First-principles data

HSE06 hybrid DFT predicts that the MgCrO4 (110) surface (Cmcm) (O termination above Cr and 2 O, from the bulk band edges) has an ionisation energy of 10.71 eV.
r2SCAN meta-GGA predicts that the Ba2SrO3 (10-10) surface (P-3m1) (BaO termination above SrO, from the bulk band edges) has an ionisation energy of 3.53 eV.
HSE06 hybrid DFT gives the (101) surface of ZrSiO4 (I41/amd) (ending in Zr over 2 O, from the bulk band edges) an ionisation energy of 7.02 eV.
r2SCAN meta-GGA gives the (201) surface of SrTa2O6 (Pnma) (ending in 2 O over SrO2, from the bulk band edges) an ionisation energy of 6.48 eV.
r2SCAN meta-GGA predicts that the Ba4IrO6 (10-11) surface (R-3c) (a half-occupied layer of O termination above a half-occupied layer of Ir, a half-occupied layer of O and Ba, from the bulk band edges) has an ionisation energy of 3.22 eV.
HSE06 hybrid DFT gives the Al4(P2S6)3 (201) surface (C2) (2 S (out of 3 S) termination above P, 3 S, Al, S (out of 3 S) and P, from the bulk band edges) an ionisation energy of 7.14 eV.
HSE06 hybrid DFT gives the (010) surface of Mg3WN4 (Pmn21) (ending in Mg2N2 over MgWN, from the bulk band edges) an ionisation energy of 5.62 eV.
HSE06 hybrid DFT predicts that the Cs3Cr2Br9 (10-11) surface (P6_3/mmc) (Br termination above Cs, from the bulk band edges) has an ionisation energy of 6.61 eV.
HSE06 hybrid DFT predicts that the (111) surface of Sr2SnGeTe4 (P2/m) (ending in Sr2SnGeTe4 over Sr2SnGeTe4, from the bulk band edges) has an ionisation energy of 4.38 eV.
HSE06 hybrid DFT predicts that the (11-20) surface of Er3CuSiS7 (P63) (ending in Er (out of ErS) over Er, S (out of ErS) and 2 S, from the bulk band edges) (remark: 4f levels left out) has an ionisation energy of 4.77 eV.
HSE06 hybrid DFT gives the (023) surface of alpha-PbO2-type SnO2 (Pbcn) (ending in SnO2 over SnO2, from the bulk band edges) an ionisation energy of 8.43 eV. When SnO2 (P42/mnm) is measured, the ionisation energy is 7.9 eV.
r2SCAN meta-GGA gives the KAuO2 (001) surface (Pmmm) (a half-occupied layer of K termination above O, from the bulk band edges) an ionisation energy of 1.87 eV.
r2SCAN meta-GGA gives the BaBi2B4O10 (010) surface (P2_1/c) (O (out of BaBO2) termination above a half-occupied layer of O, O, BaBO (out of BaBO2) and B, from the bulk band edges) an ionisation energy of 6.95 eV.
HSE06 hybrid DFT gives the Ag2MgGeS4 (112) surface (I-4) (S termination above Ag2MgGe, from the bulk band edges) an ionisation energy of 7.50 eV.
r2SCAN meta-GGA predicts that the La3SiN4F (010) surface (Pnma) (La termination above N, from the bulk band edges) has an ionisation energy of 2.44 eV.
r2SCAN+rVV10 predicts that the ordered AgInTe1.5S0.5 (001) surface (C2) (a half-occupied layer of Te termination above Ag, from the bulk band edges) has an ionisation energy of 5.50 eV.